First-principles data

| crystal | symmetry | case | theory | remark | result |
|---|---|---|---|---|---|
| rutile SnO2 | P42/mnm | Mo on Sn's site, charge 0, spin 1, about C2h symmetry, nucleus: Mo with 6 O at 2.01 to 2.06 Å, part of the defect and with the most spin | r2SCAN on HSE06 geometries | transition-metal guests' couplings missed their lab check; the orbital term is left out, and may be large | isotropic ⁹⁵Mo hyperfine coupling a 70.7 MHz; anisotropic ⁹⁵Mo hyperfine constant b (A∥ = a + 2b) -13.0 MHz |
| clean monoclinic ZrO2(001) | - | ordered monolayer of the sulfonic acid C8H18O3S (R-SO3H → RSO3* + H*, R = octyl, H* on a surface anion), 2.48 × 10¹⁴ molecules/cm², 2 per cell | rev-vdW-DF2 | includes a rearrangement of the surface | total number of gauche linkages in the tails 0 per cell; average number of molecule–surface bonds 2 per molecule; mean bonding distance between oxygen in the molecule and zirconium in the surface 2.23 Å |
| α-Al2O3(0001), clean to start with, with oxygen replaced by 2 fluorine atoms at 7.3 per nm² | - | recoil ejection of AlF from the surface, outward-normal kick to the whole AlF group, 1 Al-O and 2 Al-F bonds to the surface, Al 0.88 Å below the highest atom, 1.37 nm² cell, 0 K | HSE06 on r2SCAN geometries | not checked against measurements | unrelaxed removal energy of neutral AlF (all atoms fixed) 12.15 eV |
| the reaction SiCl4* → SiCl3* + Cl* on Ni(111) | - | - | optB88-vdW//rev-vdW-DF2 | the same calculation in rev-vdW-DF2 missed its lab check | reaction barrier measured from the adsorbed reactant 0.41 eV; TS energy vs. gas-phase reactant -0.17 eV |
| added oxygen atom in amorphous Ru46W28N26 | - | single periodic cell, highest barrier point of the easiest cell-spanning diffusion path, surrounded by W at 1.95 Å, Ru at 1.98 Å, Ru at 2.00 Å, static energies without ZPE | RPBE on rescaled r2SCAN geometries | not checked against measurements; the glass itself settled at a site, which makes this unsure; a most stable site has a host atom moved to another place, and a lower one may have been missed; for H in metallic glasses such barriers are mostly above the measured ones; a learned potential made the glass | energy barrier to diffusion E_diff 1.99 eV |
| Fe 6-mer on clean Si(100) reconstructed p(2×2) with buckled dimers | - | unreacted with the surface | r2SCAN+rVV10 | this method missed its lab check; an atom lies within the surface; the lowest form lies wholly beneath the top layer; a larger cell may hold a lower, longer shape; the program warned about an electronic state; its magnetic state differs between methods; the flat form isn't level | energy change on going from the flat-lying to the heaped or upright form 0.09 eV |
| initially clean, unterminated 4H-SiC(11-20) after adsorbing 18.6 nm⁻² of Cl | - | reaction HCl(g) → Cl(surface) + 1/2 H2(g), 1.07 nm^2 surface supercell | RPBE//r2SCAN+rVV10 | r2SCAN+rVV10 missed its lab check on metals; a rebuilt layer, which a real surface needn't reach | mean energy change of the reaction on going from zero to this coverage -0.19 eV |
| reaction Ru(dmbd)* → Ru(CH3C(CH)C(CH2)CH3)* + H* on Al/Ru-terminated RuAl(110) | - | dmbd: 2,3-dimethylbutadiene | harmonic transition-state theory on RPBE//rev-vdW-DF2 | the barrier may be too low, as DFT didn't follow the whole path | decadic logarithm of the forward rate coefficient in s⁻¹ at 200 °C 5.1; decadic logarithm of the forward rate coefficient in s⁻¹ at 300 °C 6.4; decadic logarithm of the forward rate coefficient in s⁻¹ at 400 °C 7.3; common logarithm of the rate constant of the back reaction in s⁻¹ per site, at 300 °C and unit coverages 9.9 |
| interstitial hydrogen in amorphous indium tungsten oxide (In:W = 14:1) | - | site-averaged | HISS | a learned potential made the glass; not checked against measurements; in r2SCAN it would probably ionise first at most sites | minimum single-hop migration barrier of H among metal sites, q = -1 1.00 eV |
| AuAl2 | Fm-3m | free-standing 0.35 nm thick (111) film, 3 atomic layers, both faces Al-terminated and cut 0.87 Å above the next Au layer, 300 K, current along [10-1] | RPBE on rescaled r2SCAN geometries | not checked against measurements | G_ball/W (ΔE_F = -0.2 eV) 4.54 G₀/nm; G_ball/W (ΔE_F = -0.1 eV) 4.55 G₀/nm; G_ball/W (ΔE_F = +0.1 eV) 4.38 G₀/nm; G_ball/W (ΔE_F = +0.2 eV) 3.95 G₀/nm |
| A-La2O3 | - | N–Zr defect pair (N_O–Zr_La), most favourable atomic arrangement for each defect charge | HSE06 | not checked against measurements | ΔE^f (q = -2, E_F = E_v, hydrostatic, ΔV/V_0 = -1.5%) 15 meV; ΔE^f (q = -2, E_F = E_v, hydrostatic, ΔV/V_0 = +1.5%) -32 meV; strain-induced shift in formation energy under -2% in-plane biaxial strain on (001), q = -2, E_F = E_VBM -40 meV; strain-induced shift in formation energy for the lowest-energy defect orientation, uniaxial stress along [100], -1% strain, q = -2, E_F = E_VBM -93 meV; strain-induced shift in formation energy for the lowest-energy defect orientation, uniaxial stress along [100], +1% strain, q = -2, E_F = E_VBM -109 meV |
| amorphous SiO2 surface carrying 4.1 × 10¹⁴ OH/cm² | - | band of the Hf-N stretch of N bonded to two C and Hf (mixed with the N-C stretch of CH3 bonded to N; one mode per cell) at the reacting site before the step (O)2Hf(NEtMe)2* + H2O → (O)2Hf(NEtMe)(OH)* + HNEtMe (earlier: Hf(NEtMe)4 binds at O-H and loses NEtMe as HNEtMe, then the grafted group loses NEtMe as HNEtMe to another O-H), supercell cross-section 1.5 nm² | rev-vdW-DF2 | not checked against measurements; one small patch, and a learned potential made the glass | IR intensity per cell with the field normal to the surface 11 km/mol |
| β-Si3N4(0001) surface with 6.0 NH2 and 6.0 NH groups per nm² | - | Hf atom (in a molecule with no bond to the surface; bonded to 4 N) of intact adsorbed Hf(NEtMe)4, surface concentration Γ = 0.67 nm⁻² | HSE06 ΔSCF on r2SCAN+rVV10 geometries | its lab check passed, but had no case like this; its calibration, in a metal, may not carry over; less sure for a transition metal in a compound | Hf 4f7/2 binding energy (referenced to the vacuum level of the adsorbate-free surface, calibrated to one measured line) 19.67 eV |
| (0001)-oriented wurtzite Al0.67Sc0.33N between short-circuited titanium-terminated TiN(111) electrodes | - | 8 cation planes thick, ordered alloy with zigzag chains of the rarer cation, rock-salt TiN strained to fit the film, abrupt single-domain model, polarized from bottom to top, with one added N atom in the layer of cation plane 7 from the bottom, one per 55 Å², neutral cell, planes counted from the interface that the polarization points away from | r2SCAN+rVV10 | not checked against measurements; the electrode is strained by up to 5.6%; the defect may be spread over several sites | local band energy relative to E_F in cation plane 1, with the defect minus without -0.05 eV; local band energy relative to E_F in cation plane 2, with the defect minus without -0.18 eV; local band energy relative to E_F in cation plane 3, with the defect minus without -0.32 eV; local band energy relative to E_F in cation plane 4, with the defect minus without -0.48 eV; local band energy relative to E_F in cation plane 5, with the defect minus without -0.66 eV; local band energy relative to E_F in cation plane 6, with the defect minus without -0.78 eV |
| N/Ag(111) with 13.9 N atoms nm⁻² adsorbed on the originally clean surface | - | reaction NH3(g) → N(surface) + 3/2 H2(g), 0.86 nm^2 surface supercell | rev-vdW-DF2//r2SCAN+rVV10 | r2SCAN+rVV10 missed its lab check; a rebuilt layer, which a real surface needn't reach; the slab may be too thin | mean energy change of the reaction on going from zero to this coverage 3.49 eV |
| cubic RuSi | Pm-3m | vacancy-mediated Ca diffusion, Si-substitutional, in a pair with V_Si, rich limits at Δμ_i = 0 or zero vacancy formation energy, whichever is reached first, without other compounds | r²SCAN | this method missed its lab check; may not be converged with the cell's size; diffusion in real samples may be far faster | diffusion activation energy at the equilibrium vacancy concentration under Ru-rich conditions 2.70 eV; diffusion activation energy at the equilibrium vacancy concentration under Si-rich conditions 2.97 eV |
| non-crystalline Ga-Zn oxide of metal composition Ga:Zn = 5:1 | - | Ga atom (bonded to 4 O; to 5 O without the defect; 3.70 Å from the defect) at interstitial H (charge -1; as a hydroxyl; nearest metals Ga at 2.3 Å, Ga at 2.6 Å, Ga at 2.7 Å, Zn at 3.0 Å and Ga at 3.2 Å) | r²SCAN | such values missed their lab check; a learned potential made the glass; metals trap two of the electrons; includes a lasting rearrangement of the glass | ⁷¹Ga quadrupolar coupling constant C_Q -19.7 MHz; EFG tensor asymmetry 0.79 |
| amorphous indium gallium zinc oxide with an atomic ratio of In:Ga:Zn = 1:3:6 | - | Zn atom (bonded to 4 O; to 3 O without the defect; 2.73 Å from the defect) at interstitial H (charge -1; as a hydroxyl; nearest metals Ga at 2.3 Å, Zn at 2.3 Å, Zn at 2.6 Å, Zn at 2.7 Å and Zn at 2.8 Å) | HSE06 on r2SCAN geometries | such values missed their lab check; a learned potential made the glass; metals trap two of the electrons, and in HSE06 such forms are almost never as stable as charge +1 | QCC C_Q for Zn-67 -32.5 MHz |
| CH3N(CH3)CH2CHNCH3(a) → CH3N(CH3)CH2CHNCH2(a) + H(a) on the Al-terminated (100) face of NiAl | - | - | optB88-vdW//rev-vdW-DF2 | the same calculation in rev-vdW-DF2 missed its lab check | reaction barrier measured from the adsorbed reactant 0.68 eV; TS energy vs. gas-phase reactant -2.88 eV |
| TiN(100) with each replaced N exchanged for 2 O, 5.6 per nm², starting from the bare surface | - | recoil ejection of Ti from the surface, kick along the outward normal to the Ti atom, which has 1 Ti-N and 4 Ti-O bonds to the surface and is outermost, 0.71 nm² cell at 0 K, one trajectory after a recoil of 14.67 eV | r2SCAN molecular dynamics | - | magnetisation integrated within the Ti's atomic spheres at t = 7.14 fs 0.62 Bohr magnetons; magnetisation integrated within the Ti's atomic spheres at t = 14.86 fs 1.17 Bohr magnetons; magnetisation integrated within the Ti's atomic spheres at t = 22.29 fs 1.67 Bohr magnetons; magnetisation integrated within the Ti's atomic spheres at t = 33.24 fs 1.99 Bohr magnetons; magnetisation integrated within the Ti's atomic spheres at t = 46.69 fs 2.13 Bohr magnetons; magnetisation integrated within the Ti's atomic spheres at t = 59.98 fs 2.19 Bohr magnetons |
| ferroelectric Pca2_1 Hf0.5Zr0.5O2(001) film sandwiched between Ta-terminated TaN(111) electrodes under short-circuit conditions | - | 8 cation planes thick, ordered alloy, rock-salt TaN strained to fit the film, abrupt single-domain model, polarization counted from cubic fluorite, with 1/2 O removed for each outermost cation at its top interface, polarized away from the top interface, planes counted from the interface that the polarization points away from | r2SCAN+rVV10 | not checked against measurements; an electrode reconstructed | Bader charge averaged over the cations in cation plane 7 2.66 e; Bader charge averaged over the cations in cation plane 8 2.17 e |
| heavily doped BAs (F-43m) with 1.56% substitution of As by Se ([Se] = 5.7×10²⁰ cm⁻³) | - | regularly spaced neutral dopants, constrained to the pristine r2SCAN cell, no SO coupling | HSE06 on r2SCAN geometries | not checked against measurements | energy shift of the top of the valence band on doping, with the cores of the host atoms lined up -0.035 eV; spectral weight P_Km(k) of the valence band edge state 99 %; fraction of the valence band edge state on selenium 0.6 %; conduction-band shift ΔE_c relative to the undoped crystal, aligned at the host cores -0.075 eV; conduction-band-edge spectral weight after doping 97 %; Se contribution to the conduction band minimum 2.9 % |
| cubic GaAl3P4 | P-43m | Ag incorporated on the Al sublattice, ordered phase of the alloy | r2SCAN with HSE06 band edges | - | most positive stable charge state 1 e; minimum stable charge state -2 e |
| oxygen vacancy (V_O) in amorphous indium scandium oxide with In:Sc = 5:1 | - | E_F = E_CBM, μ = ½E(O2) | HSE06 (relaxed in HSE06) | a learned potential made the glass; not checked against measurements; at some sites another trap is over 1 eV lower | formation energy standard deviation among defect sites, charge 0 0.68 eV |